Simulation summary

crystal & symmetry & case & method & remark & result \\
\hline
bare W(110) & - & surface W atom (bonded to 10 W, and to Cl of the adsorbate; level with the adsorbate-free surface's top heavy atom; one of 4 alike) beside the adsorbed product of the step BCl3 → BCl2* + Cl*, coverage 0.88 per nm² & RPBE ΔSCF on r²SCAN+rVV10 geometries & its lab check passed, but had no case like this; the product may have lower forms & core-level W 4f7/2 binding energy (from the Fermi level, calibrated to one measured line) 31.24 eV; core-level W 4f7/2 binding-energy shift (relative to the substrate's own line) -0.15 eV \\
diamond-cubic germanium & Fd-3m, #227 & substitutional phosphorus impurity next to a substitutional phosphorus impurity (PGe–PGe), net spin moment: 1 μB for charge +1, 0 μB for charge 0 & HISS & the pair isn't bound at some charges & mass-weighted displacement ΔQ between the charge states (+1/0) 2.60 amu^½ Å; largest displacement of an atom between the charge states (+1/0) 0.14 Å \\
Mo(NH2)2Cl3 + NH3 → Mo(NH2)3Cl2 + HCl (gas-phase protonolysis) & - & - & PBE0-D3(BJ)//ωB97X-D3(BJ) & the same calculation in ωB97M-V missed its lab check on transition metals' reaction enthalpies & reaction enthalpy at 298 K 30.6 kJ/mol \\
CO adsorbed on the Al/Ru-terminated RuAl(110) surface & - & - & detailed balance with unit sticking on optB88-vdW//rev-vdW-DF2 & the same calculation in rev-vdW-DF2 missed its lab check on binding energies & log10 of the desorption rate constant in s⁻¹ (200 °C) -7.1; log10 of the desorption rate constant in s⁻¹ (300 °C) -3.2; log10 of the desorption rate constant in s⁻¹ (400 °C) -0.5 \\
α-quartz germanium oxide & - & boron-for-germanium substitution (BGe), charge -1, C2 symmetry, local vibrational mode: the 3rd highest of 4, in a phonon gap & RPBE at r²SCAN's lattice & its lab check passed, but had no case like this & harmonic wavenumber 745 cm-1 \\
bixbyite indium sesquioxide & - & tin-for-indium substitution next to a carbon-for-oxygen substitution (SnIn–CO), most stable configuration of each charge state & DD-r²SCAN & the pair may not be bound; not checked against measurements & relaxation volume (charge +2, Fermi level at the valence band top) 4.5 Å³; relaxation volume (charge +2, Fermi level at the conduction band bottom) 15.9 Å³ \\
gas-phase insertion pathway from SiHCl3 + GeH2 to GeH3SiCl3 & - & - & PW6B95-D3(BJ)//ωB97X-D3(BJ) & the same calculation in ωB97M-V missed its lab check on activation energies; a lower saddle may exist & activation enthalpy at 298 K (from separated reactants, singlet path) -18.4 kJ/mol \\
a-GaZnO (Ga:Zn = 5:1) & - & O atom (bonded to 3 Ga; to 2 Ga without the defect; 2.51 Å from the defect) at an O vacancy (charge 0; the missing O was bonded to 3 Ga and 1 Zn; nearest metals Ga at 1.6 Å, Ga at 1.8 Å, Ga at 2.1 Å, Zn at 2.7 Å and Ga at 3.5 Å) & r2SCAN & not checked against measurements; a learned potential made the glass; with the core hole its sign may differ & initial-state O 1s binding-energy shift (relative to its element's mean in the defect-free film) 0.28 eV; initial-state O 1s binding-energy shift (relative to the same atom without the defect) 0.29 eV \\